DFT results

Al2ScYN4 (space group P2/m) by DFT (PBEsol) -> ΔH_f -1.5 eV/atom
Bi3InAlGa3Sb2 (space group P1) by PET-OMat-S (machine-learned potential) -> shear sound speed (polycrystalline) 1.853 km/s, Debye temperature from elastic constants 190.4 K
LiGaC (space group F-43m) by DFT (PBEsol) (remark: doubtful: two programs disagree under PBEsol) -> ΔH_f 0.1 eV/atom
Ta5As2P3 (space group P-6m2) by DFT (PBEsol) -> calculated energy band gap 0.0 eV
Zn3HgS2Se2 (space group Pm) by PET-MAD-S 1.6 (machine-learned potential) -> lowest optical phonon frequency at Γ (imaginary shown as negative) 31.01 cm-1
CoSnSi (space group F-43m) by DFT-LDA -> mean density of states in a window of roughly ±0.2 eV centred on E_F 0.461 states/eV per atom, average Fermi velocity 6.403 10⁵ m/s, Voigt–Reuss–Hill shear modulus 44.61 GPa, isotropic Young's modulus in the Voigt–Reuss–Hill (VRH) scheme 120.7 GPa, elastic tensor component C11 208.8 GPa, elastic tensor component C12 100.2 GPa
WAl2O6 (space group P-31m) by TASK -> calculated energy band gap 3.3 eV
FeSi-type RuSi (space group P213), +3% uniaxial strain along [001], other dimensions held by CHGNet 0.3.0 (machine-learned potential) -> lowest optical phonon frequency at Γ (imaginary shown as negative) 62.77 cm-1
ScPS4 (space group P-1) by HSE06+D3(BJ) -> ΔH_f -1.2 eV/atom
AlBAs2 (space group P-4m2), +0.75% biaxial strain in the (001) plane by PBEsol+D3(BJ) -> average volume per atom 18 Å³ per atom
zinc-blende AlP, -0.8% biaxial strain in the (111) plane by r2SCAN meta-GGA -> strain energy 1.701 meV per atom, average of the two in-plane principal stresses (tension taken as positive) -1.669 GPa
Ni5Co (space group P-62m), on the lattice of CoPd5 by HSE06 hybrid DFT (remark: doubtful: the run may have ended in a false, metastable or unconverged electronic or spin state) -> net magnetization 1.2 μB per atom
PbRhTiLi (space group F-43m) by r2SCAN meta-GGA -> conduction-band effective mass 4.31 mₑ
K6B2AsP3 (space group P1) by r2SCAN meta-GGA -> mean As NN distance 1.873 Å
In3AgLa2 (space group P3m1), at 4.5 GPa by r2SCAN meta-GGA (remark: without LO-TO splitting) -> highest Γ-point phonon frequency 169 cm-1
L10 PtFe (space group P4/mmm), on the lattice of RuPt by DFT (PBEsol) (remark: without LO-TO splitting) -> highest Γ-point phonon frequency 202 cm-1